DFT results

Q: What does HISS give for an O vacancy with added OH near the interface of SiO2 on Si(001) (model 2) (distance from interface 1 into the Si: 0.8 Å) (remark: one site in one model; a lower structure may be missing; not checked against measurements)?
A: The passivation reaction energy (negative if exothermic) exchanging atoms with H$_{2}$ molecules and O$_{2}$ molecules at a Fermi level at mid-gap of Si is -3.52 eV and the energy of passivation by H$_{2}$O with elimination of 1/2 H$_{2}$ (E$_{F}$ midway between the Si VBM and CBM, negative if exothermic) is -0.76 eV.